First-principles data

We ran rev-vdW-DF2 on an adlayer of atomic Cl on N-terminated ε-TaN(10-11) (1.12 nm² cell) (remark: not checked against measurements; the surface itself rearranges) and found that its E_form per adsorbate (mean, 10.7 nm⁻², Cl2(g) reference) is -2.13 eV and its E_form per adsorbate (mean, 12.5 nm⁻², Cl2(g) reference) is -1.79 eV.
We ran optB88-vdW//rev-vdW-DF2 on CH3O adlayer on the Al/Rh-terminated RhAl(110) surface (supercell area of 1.01 nm²) (remark: not checked against measurements; the surface itself rearranges; may be far too high, as forms that rebuild the surface were set aside) and found that its integral formation energy per adsorbate at 11.9 nm⁻² coverage, vs. CH4(g), H2O(g) and H2(g) is 0.58 eV.
When CH/Mo(321) (supercell area of 1.11 nm²) is calculated with RPBE//rev-vdW-DF2, the adlayer formation energy per adsorbate at 0.9/nm², with gaseous CH4 and H2 as reference states is 0.86 eV, the adlayer formation energy per adsorbate at 3.6/nm², with gaseous CH4 and H2 as reference states is 0.78 eV, the adlayer formation energy per adsorbate at 5.4/nm², with gaseous CH4 and H2 as reference states is 0.75 eV and the adlayer formation energy per adsorbate at 7.2/nm², with gaseous CH4 and H2 as reference states is 0.83 eV.
When an adlayer of acac on Al-terminated RuAl(100) (1.61 nm² cell, acac: acetylacetonate) is calculated with r2SCAN+rVV10//rev-vdW-DF2 (remark: not checked against measurements; lies above a mixture of thinner and denser layers in rev-vdW-DF2), the integral formation energy per adsorbate at 1.2 nm⁻² coverage, vs. CH4(g), H2O(g) and H2(g) is 3.50 eV, the integral formation energy per adsorbate at 1.9 nm⁻² coverage, vs. CH4(g), H2O(g) and H2(g) is 3.48 eV and the integral formation energy per adsorbate at 4.3 nm⁻² coverage, vs. CH4(g), H2O(g) and H2(g) is 4.21 eV.
We ran RPBE//rev-vdW-DF2 on an adlayer of CH on Ni/Si-terminated NiSi(111) (1.16 nm² cell) (remark: not checked against measurements; the surface itself rearranges) and found that its adlayer formation energy per adsorbate at 6.9/nm², with gaseous CH4 and H2 as reference states is 1.59 eV, its adlayer formation energy per adsorbate at 10.4/nm², with gaseous CH4 and H2 as reference states is 1.71 eV, its adlayer formation energy per adsorbate at 11.2/nm², with gaseous CH4 and H2 as reference states is 1.83 eV and its adlayer formation energy per adsorbate at 12.1/nm², with gaseous CH4 and H2 as reference states is 1.99 eV.
When C2H5/Ru(0001) (supercell area of 1.02 nm²) is calculated with r2SCAN+rVV10//rev-vdW-DF2, the adlayer formation energy per adsorbate at 7.9/nm², with gaseous CH4 and H2 as reference states is 1.21 eV and the adlayer formation energy per adsorbate at 8.8/nm², with gaseous CH4 and H2 as reference states is 1.45 eV.
When Al(CH3)/Ir(111) (supercell area of 1.03 nm²) is calculated with r2SCAN+rVV10//rev-vdW-DF2 (remark: not checked against measurements), the E_f per adsorbate at 9.7 nm⁻² (average, referenced to Al(s), CH4(g) and H2(g)) is -1.46 eV.
We ran RPBE//rev-vdW-DF2 on an adlayer of atomic N on Al/Ir-terminated IrAl(110) (1.02 nm² cell) (remark: not checked against measurements; the surface itself rearranges; lies above a mixture of thinner and denser layers in rev-vdW-DF2) and found that its E_form per adsorbate (mean, 7.8 nm⁻², N2(g) reference) is 0.77 eV and its E_form per adsorbate (mean, 9.8 nm⁻², N2(g) reference) is 0.81 eV.